Simulation summary

Task: estimate the r2SCAN meta-GGA result for an ordered alloy with Sn on 1 of 8 In sites in InP (indium phosphide) (F4̄3m) (neutral In7SnP8 cell of symmetry F-43m, in shear on (111) along [11-2], other stresses relaxed).
Answer: distance between the In-P neighbours that the load stretches most (at 17.5% shear strain) 2.541 Å, distance between the In-P neighbours that the load stretches most (at 21% shear strain) 2.549 Å, distance between the In-P neighbours that the load stretches most (at 24.5% shear strain) 2.561 Å, distance between the In-P neighbours that the load stretches most (at 28% shear strain) 2.575 Å, distance between the In-P neighbours that the load stretches most (at 31.5% shear strain) 2.591 Å and distance between the In-P neighbours that the load stretches most (at 35% shear strain) 2.610 Å